Simulation summary

r2SCAN on HSE06 geometries gives Ir on Si's site in alpha-quartz SiO2 (P3221) (charge -3, spin 1, about C1 symmetry, nucleus: O with 1 Si at 1.56 Å and 1 Ir at 2.18 Å, 2.18 Å from the atom with the most spin) (remark: the ground state is unsure) a CQ(¹⁷O) of -3.77 MHz and a Voronoi spin population of the atom of 0.160 electrons.
r2SCAN on HSE06 geometries predicts that interstitial O in HfO2 (Pca21) (charge -1, spin 1/2, about C1 symmetry, nucleus: O with 3 Hf at 2.01 to 2.22 Å, 3.93 Å from the atom with the most spin) (remark: this charge is never the stable one; the electron may be partly the host's own) has a CQ(¹⁷O) of 1.89 MHz and a Voronoi spin population of the atom of 0.022 electrons.